DFT results

CuCr5Se8 in F-43m (-1.2% biaxial strain in the (001) plane) was studied in r2SCAN-L, where its density of states within about 0.4 eV of the Fermi level equals 0.287 states/eV per atom, its spin polarisation near the Fermi level equals 92.65 % and its largest spin moment on one atom equals 3.436 μB.